{"formula": "CoNi", "sg": "R-3m", "case": "(0001) surface", "xc": "r²SCAN", "surface energy σ [J m⁻²]": 2.07}
{"formula": "indium gallium arsenide InGaAs2", "sg": "No. 122", "xc": "r²SCAN+rVV10", "E_f [eV/atom]": -0.39}
{"formula": "Mg-Ni-Cu compound Mg2Ni3Cu", "sg": "No. 166", "case": "(10-17) surface, spin polarization neglected", "xc": "r²SCAN", "surface energy σ [J m⁻²]": 1.74}
{"formula": "Zr3WRe5", "sg": "Cmcm", "case": "(111) surface", "xc": "r²SCAN", "surface energy σ [J m⁻²]": 3.11}
{"formula": "lithium cadmium indium sulfide LiCd5InS7", "sg": "No. 6", "xc": "HSEsol", "cell volume per atom [Å³/atom]": 23.7}
{"formula": "CuHf2BTe2", "sg": "No. 156", "xc": "r²SCAN", "magnetic moment [μB per atom]": 0.00}
{"formula": "bixbyite-type Zr2ON2", "sg": "No. 73", "xc": "DD-r²SCANH with spin-orbit coupling", "computed band gap Eg [eV]": 2.93}
{"formula": "2H-WTe2", "expt.": "WTe2 (Pmn21): formation enthalpy -38 kJ/mol (single crystal, 298.15 K, fluorine combustion calorimetry)", "xc": "r²SCAN+rVV10", "E_f [eV/atom]": -0.07}
{"formula": "Pb3Bi24ThTe24S4", "sg": "R3m", "case": "(0001) surface", "xc": "r²SCAN", "H2O adsorption energy ΔE_ads in the molecular state from r2SCAN [eV]": -0.81}
{"formula": "KNa2Zr5Ni4Cu2Sn6", "sg": "No. 156", "xc": "r²SCAN+rVV10", "magnetic moment [μB per atom]": 0.00}
{"formula": "NaMnW2O8", "sg": "P-1", "xc": "HSE", "computed band gap Eg [eV]": 3.01}
{"formula": "Pd-Hg compound Pd3Hg", "sg": "No. 194", "xc": "r²SCAN", "magnetic moment [μB per atom]": 0.00}